Ga₂O₇Si₂ [C2/m] (-3.6% axial strain in the [001] direction) was studied in r2SCAN meta-GGA, where its hole mass (harmonic mean over directions) equals 1.543 m_e, its energy relative to the unstrained cell equals 11.05 meV/atom and its uniaxial stress, positive in tension equals -8.961 GPa.

Within vdW-DF3-opt2, PdTi₅ [P4/mmm] (under uniaxial strain of +1.6% in the [001] direction, other dimensions fixed) is found to have a density of states within about 0.2 eV of the Fermi level of 1.299 states/eV per atom.